Calculated properties

| Formula | Space group | Functional | Result |
|---|---|---|---|
| Sc$_3$Ir$_2$CuAl$_3$ | P-62m, No. 189 | r²SCAN | Sc 3d electron count per atom (filled states) 1.8; band center ε_3d − E$_F$ of occupied Sc states -2.46 eV; Ir 5d electron count per atom (filled states) 8.2; band center ε_5d − E$_F$ of occupied Ir states -2.91 eV; Cu 3d electron count per atom (filled states) 9.7; band center ε_3d − E$_F$ of occupied Cu states -4.02 eV |
| Cs$_2$UAs$_2$S$_6$ | C2/m, No. 12 | r²SCAN+rVV10 | zz component of the Cs electric-field-gradient tensor in its principal axis system -3.53 ×10²¹ V/m²; asymmetry parameter η of the Cs EFG tensor 0.24; Cs quadrupolar coupling constant C$_Q$ (absolute value) 0.293 MHz; highest Cs NQR frequency 0.062 MHz; zz component of the U electric-field-gradient tensor in its principal axis system 4.93 ×10²¹ V/m²; asymmetry parameter η of the U EFG tensor 0.70 |
| Tl$_2$MnFeCl$_6$ | C2/m, No. 12 | r²SCAN+U+rVV10 | mean atomic volume 24.2 Å³ per atom |
| K$_2$ZnSi$_4$O$_{10}$ | P2$_1$2$_1$2$_1$, No. 19 | r²SCAN | K 3p electron count per atom (filled states) 6.0; normalized first moment of the occupied K 3p projected density of states about the VBM -11.27 eV; Zn 3d electron count per atom (filled states) 9.9; normalized first moment of the occupied Zn 3d projected density of states about the VBM -3.33 eV; Si 3p electron count per atom (filled states) 0.9; normalized first moment of the occupied Si 3p projected density of states about the VBM -4.68 eV |